Simulation summary

(110)-oriented TiRuNiAl surface in P4mm, 4.3 Å film by DFT (PBEsol) => vacuum work function 4.61 eV
Ti<sub>3</sub>CN<sub>2</sub> in P-3m1, neutral vacant carbon site, 24-atom cell, from the pure elements by DFT (PBE) => formation energy 1.04 eV
Mo₂SeSTe₂, two-dimensional structure by HSE06 hybrid DFT (remark: doubtful) => electron affinity 4.29 eV
VRu<sub>2</sub>IrO<sub>8</sub> in Pm by revPBE => calculated energy gap 0.00 eV
WCr<sub>2</sub>Si<sub>6</sub> in C222 by DFT (PBEsol) => calculated smallest direct gap 0.416 eV
(10-11)-oriented α-Al<sub>2</sub>O<sub>3</sub> surface, 7.9 Å film by HSE06@PBE => calculated smallest direct gap 5.551 eV; vs measured: bulk Al2O3 (α, R-3c): band gap 8.7 eV (single crystal)
C3Si in P-4m2, neutral C-on-Si antisite, under +1% of biaxial strain in the (001) plane, 32-atom cell by PBE+D3 => calculated width of the largest electronic gap close to E<sub>F</sub> 1.898 eV, calculated E<sub>gap</sub> (HOMO-LUMO) 1.898 eV
ordered In₀.₂₅Ga₀.₂₅Al₀.₅N(010) slab in #8, 6.5 Å thick layer by DFT (PBEsol) => electron affinity 4.02 eV
CdZnSe2 in P3m1, (11-20) surface, 6.2 Å film by DFT (PBEsol) => E<sub>surf</sub> 0.32 J/m^2
ordered CdS<sub>0.6</sub>Se<sub>0.4</sub> in Cm, neutral vacant selenium site (site 2 of 2), 30-atom cell, from the pure elements by PET-OMat-S+D3(BJ) (machine-learned potential) => formation energy 2.57 eV
(001)-oriented marcasite FeTe<sub>2</sub> surface in Pnnm, 9.7 Å film by vdW-DF-cx => vacuum work function 4.71 eV
(11-20)-oriented ordered In<sub>0.2</sub>Al<sub>0.8</sub>Sb surface in R3m, 8.8 Å film by DFT (PBEsol) => calculated energy gap 0.67 eV
wurtzite InAs in P63mc, neutral In interstitial, under -3% of biaxial strain in the (0001) plane, 36-atom cell by DFT (PBE) => maximum host-atom displacement Δr<sub>max</sub> 0.232 Å
WTiO4 in Cmmm, (010) surface, 10.3 Å film by DFT (PBEsol) => calculated energy gap 0.00 eV
Hf<sub>2</sub>ZrTiS<sub>8</sub> in P2/m, isolated sheet, 1 layer by PBE+D3(BJ) => cleaving energy 0.42 J/m^2
(110)-oriented β-GaN surface, 9.6 Å film by r2SCAN meta-GGA => E<sub>vac</sub> − E<sub>VBM</sub> 6.00 eV; vs measured: GaN (P63mc): ionisation energy 7.5 eV (p-type; sum of electron affinity and band gap)